crystal, symmetry, system, theory, result
wurtzite CdTe, P63mc, "+2% biaxial strain in the (11-20) plane, other dimensions held", PBEsol, average nearest-neighbour interatomic distance 2.844 Å; minimum first-shell coordination distance d_min of Te 2.844 Å; longest Te bond length in the first coordination shell 2.859 Å
Sc3InGaN5, I4mm, -, PET-OMAD-S (machine-learned potential), formation energy -1.20 eV/atom